compound  space group  system  theory  result  measured
rocksalt AgBr  -  -  LDA  hole conductivity effective mass (directional harmonic mean) 0.454 m_e; shear modulus (VRH average) 12.37 GPa; VRH-averaged elastic modulus E 34.85 GPa; C11 97.70 GPa; C12 46.87 GPa  hole mass 1.1 m_e (polaron mass, cyclotron resonance), shear modulus 9 GPa (rocksalt), Young's modulus 24.7 GPa, C11 56.1 GPa (NaCl type, single crystal, 300 K), C12 33 GPa (single crystal, 293 K, ultrasonic)
LaTiAl2O6  I-42m  -  PBE  largest local spin magnetic moment μ_spin 0.853 Bohr magnetons  -
layered hexagonal AlN  P63/mmc  +2.4% uniaxial strain along [0001]  LDA  calculated energy band gap 3.11 eV  unstrained AlN (phase not stated): band gap 6.2 eV (298 K, second group's measurement, ±0.1 eV, optical absorption)
ZrS  P4/nmm  biaxially strained by -1% in the (100) plane  PBEsol  D(E) averaged from about 0.2 eV below to about 0.2 eV above EF 0.582 states/eV per atom; average electron speed at the Fermi level 5.834 10⁵ m/s; strain-induced change in total energy 2.040 meV atom⁻¹; ⟨σ∥⟩ (tension positive) -2.071 GPa  -
TiMoGe2  P-6m2  -  r2SCAN  lattice constant a 3.042 Å; c lattice constant 7.944 Å; volumetric mass density 7.541 g cm⁻³; average nearest-neighbor distance 2.631 Å; distance from germanium to the closest atom in its first coordination shell 2.611 Å; largest Ge–ligand distance in the first coordination shell 3.042 Å  -
ordered Ga0.5Al0.5As  R3m  cell parameters taken from GaAlP2  PBEsol  average nearest-neighbor distance 2.362 Å; mean bond length between the As site and its 4 nearest neighbours 2.362 Å  -
cinnabar-type HgSe  -  under biaxial strain of +1% in the (0001) plane, other dimensions fixed  PBE0@PBE  calculated smallest valence-to-conduction band gap at the same k-point 1.803 eV  unstrained HgSe (F-43m): band gap 0.0 eV (zero-gap material)
demicheleite-(Br) (BiSBr)  Pnma  -  r²SCAN+D4  electron effective mass m* 0.41 m_e  -